When Mg on Ga's site next to Si on Ga's site in wurtzite GaN in P63mc (charge 0, C1 symmetry, local vibrational mode: the 5th highest of 9, mostly of atoms other than the defect's Si, in a phonon gap) is calculated with r2SCAN meta-GGA, the proportion of the vibrational mode's kinetic energy carried by an N neighbour 1.79 Å away from the Si of the defect (greater share of 2 such neighbours) is 0.28, the fraction of the mode's kinetic energy on one N atom 1.78 Å from the defect Si atom is 0.23, the mode kinetic energy fraction on N at 1.79 Å from the defect Si atom (lower value of 2 such neighbors) is 0.16, the fraction of the mode's kinetic energy on one N atom 1.74 Å from the defect Si atom is 0.15 and the squared amplitude of the normalized mass-weighted eigenvector on a Mg atom close to the defect is 0.02.